Calculated properties

## Al7CrO10(OH)4 (P1)
r²SCAN+U results
energy above the lowest-energy combination of other phases: 40 meV atom⁻¹